Task: estimate the r²SCAN result for Si<sub>4</sub>TaTi<sub>2</sub>Zr (space group Pm) (remark: doubtful: it includes the strain energy of another functional's geometry).
Answer: formation energy from the elements -0.74 eV per atom